{"compound": "GaVO4", "space_group": "P2/c", "method": "DFT-HSE06", "theoretical minimum direct energy gap [eV]": 2.815, "median optical transition energy E_med [eV]": 6.123}
{"compound": "Os2Sb2TeS", "space_group": "P-1", "system": "-3.6% uniaxial strain along [010], other dimensions held", "method": "HSEsol", "theoretical minimum direct energy gap [eV]": 1.415}
{"compound": "chalcopyrite ZnGeP2", "method": "GLLB-SC", "theoretical minimum direct energy gap [eV]": 2.257, "measured": "smallest direct gap = 2.37 eV (chalcopyrite, 300 K, A transition, pseudodirect material)"}
{"compound": "ZnWO4", "space_group": "P2/c", "system": "at 5 GPa", "method": "DFT-HSE06", "theoretical minimum direct energy gap [eV]": 4.493}